Calculated properties

At the r2SCAN+rVV10 level, the clean MgO(100) surface with an adsorbed Re_6 cluster (most stable 3D or vertical isomer) shows a shortest Re-Re bond length in the cluster of 2.39 Å, a nearest-neighbor distance to a surface O atom of 2.02 Å, a cluster net charge from Bader analysis of -0.33 e, a net spin magnetization of the cluster by Hirshfeld partitioning of 1.8 μ_B and a metal–support adhesion energy of the whole cluster, with the free cluster held in its adsorbed shape (positive if bound) of 4.97 eV. At the r2SCAN+rVV10 level, Re6 cluster on Ta(110) (energetically preferred flat adsorption geometry) shows a shortest Re-Re bond length in the cluster of 2.52 Å, a nearest-neighbor distance to a surface Ta atom of 2.47 Å, a cluster net charge from Bader analysis of -3.52 e, a net spin magnetization of the cluster by Hirshfeld partitioning of 0.0 μ_B and a metal–support adhesion energy of the whole cluster, with the free cluster held in its adsorbed shape (positive if bound) of 26.90 eV.